Calculations on an antipolar o-ZrO2 (010) film (Pbca, freestanding, 6 cation layers thick) (indices based on a 10.1 × 5.3 × 5.1 Å unit cell, F substituted for 2 O per 51 Å² on each face, 2 F per O removed) with one-shot HSE06 on r2SCAN+rVV10 orbitals and geometries (remark: this method missed its lab check; the k-mesh can miss a band edge) yield an ionisation energy (from the bulk band edge, mean of both faces) of 9.07 eV. With one-shot HSE06 on r2SCAN+rVV10 orbitals and geometries, we obtain for a freestanding Hf0.5Zr0.5O2 membrane with (-101) faces and 8 cation layers, derived from the monoclinic P21/c polymorph (hafnium and zirconium occupying alternate planes, 3 HF added to each face of the 35 Å² cell) (remark: not checked against measurements; sensitive to the arrangement of H; the k-mesh can miss a band edge) an ionisation energy (mean of both faces) of 8.81 eV, an electron affinity (mean of both faces) of 3.28 eV and a calculated band gap (counting any surface states) of 5.53 eV.